We ran r2SCAN+rVV10 on Hf-doped wurtzite AlN with Hf on 18.8% of cation sites and charge-compensating vacancies on 6.25% of cation sites (zero pressure, one Al36Hf9N48 SQS, single-domain state) (remark: this method missed its lab check) and found that its d33 piezoelectric coefficient is 18.1 pm/V, its d31 piezoelectric coefficient is -5.6 pm/V, its d15 piezoelectric coefficient is -3.2 pm/V and its substrate-clamped piezoelectric response d33,f along c is 12.62 pm/V.
We ran ωB97M-V//r2SCAN+rVV10 on MeSH adsorbed on fluorinated monoclinic HfO2(-111), with 18.3 F per nm² (coverage 0.76 per nm², intact) (remark: not checked against measurements; the surface is metastable, as it has a lower form; a bond of the surface opens) and found that its adsorbate binding energy Eb (more negative = stronger binding) is -0.88 eV.
When an O atom (bonded to 2 In and 2 Zn; 2.53 Å from the defect) at interstitial H (charge -1; as a hydroxyl; nearest metals Zn at 2.3 Å, In at 2.6 Å, In at 2.8 Å, Zn at 2.9 Å and In at 2.9 Å) in amorphous In-Ga-Zn oxide (In:Ga:Zn = 5:1:6) is calculated with HSE06 on r2SCAN geometries (remark: such values missed their lab check; a learned potential made the glass; it may ionize in a larger cell; metals trap two of the electrons, and in HSE06 such forms are almost never as stable as charge +1), the ¹⁷O quadrupole coupling constant (C_Q) is 1.68 MHz.
When the reaction CH3CH(CH3)NCH2* → CH3CH(CH3)NCH* + H* on Ni/Si-terminated NiSi(111) is calculated with r2SCAN+rVV10//rev-vdW-DF2 (remark: the same calculation in rev-vdW-DF2 missed its lab check), the activation barrier relative to the adsorbed reactant is 0.82 eV and the Ea,app (from the gas-phase reactant) is -2.01 eV.
When Ru on Zr's site in monoclinic ZrO2 (P21/c) (net spin 1 μB at charge -3 and 0 μB at charge -4, in a metastable form at charge -3) is calculated with r²SCAN (remark: one charge is never the lowest (negative U); a lower electronic state was found; the carrier changes its orbital on the way; one vibration describes it poorly; the host also self-traps holes; from an extrapolated curve; such barriers missed their lab check, and real ones can be far lower), the classical barrier to hole trapping by the defect in charge state -4, from configuration-coordinate curves is 1.50 eV.
When an H atom (neighbours In at 1.77 Å (which has 4 O), Zn at 1.99 Å (4 O); nearest O at 2.53 and 2.76 Å) at an O vacancy holding one H (charge -1; as H on metal; the missing O was bonded to 2 In and 1 Zn; nearest metals In at 2.0 Å, Zn at 2.3 Å, In at 2.5 Å, Ga at 2.8 Å and Ga at 3.4 Å) in a-In–Ga–Zn–O with cation ratio In:Ga:Zn = 3:2:1 is calculated with HSE06 on r2SCAN geometries (remark: such values missed their lab check, which had only other elements; a learned potential made the glass; it may ionize in a larger cell; metals trap two of the electrons, and in HSE06 such forms are almost never as stable as charge +1), the ²H quadrupole coupling constant C_Q is 0.067 MHz and the asymmetry ηQ of the quadrupole coupling tensor is 0.09.
When the reaction MoO(C2H4)F3* → MoOF3* + C2H4* on Mo(110) is calculated with RPBE//rev-vdW-DF2, the activation barrier relative to the adsorbed reactant is 0.26 eV.
When a Si atom (bonded to 4 O at 1.61 to 1.62 Å; 5.9 Å into the amorphous SiO2 from the interface) in a stack of SiO2/Si0.75Ge0.25(001) stack with the Si0.75Ge0.25 coherently strained to silicon is calculated with HSE06 (remark: one small model of the interface; the alloy is an ordered stand-in), the ground-state intrinsic atomic orbital charge q_IAO of Si is 1.85 e.
We ran r²SCAN on an O atom (bonded to 1 Ga and 3 Zn at 1.90 to 2.04 Å) in a-In–Ga–Zn–O with cation ratio In:Ga:Zn = 1:1:2 (defect-free, melt-quenched sample 4) (remark: such values missed their lab check; a learned potential made the glass) and found that its ¹⁷O quadrupole coupling constant (C_Q) is -3.20 MHz and its asymmetry ηQ of the quadrupole coupling tensor is 0.85.
We ran r²SCAN on an O atom (bonded to 3 Ga at 1.85 to 1.96 Å) (the lower in coupling of 2 such) in non-crystalline Ga2O3 (defect-free, melt-quenched sample 2) (remark: such values missed their lab check; a learned potential made the glass; the sign means little, as η is near 1) and found that its ¹⁷O quadrupole coupling constant (C_Q) is 3.53 MHz and its asymmetry ηQ of the quadrupole coupling tensor is 0.95.
We ran HISS on an O2 molecule at an interstitial site in amorphous InGaZnO with an In:Ga:Zn ratio of 2:3:1 (site bordering a void, geometry at charge 0: spin-triplet O2, both O atoms without metal bonds) (remark: a learned potential made the glass; not checked against measurements, and a related check on crystals missed; one site in one model) and found that its (2-/0) CTL below the CBM is 0.92 eV, its (-/0) CTL below the CBM is 1.01 eV and its (2-/-) CTL below the CBM is 0.82 eV.
We ran r2SCAN + T-matrix on Be on the Zn site (Be(Zn)) in wurtzite ZnO (charge state q = 0) (remark: not checked against measurements) and found that its resonance frequency for phonon scattering is 5.5 THz.